First-principles data

PET-OMat-S (machine-learned potential) gives Mg4RbP2Sb (P4/mmm, tetragonal) (remark: without LO-TO splitting) a top zone-centre optical mode of 319 cm⁻¹.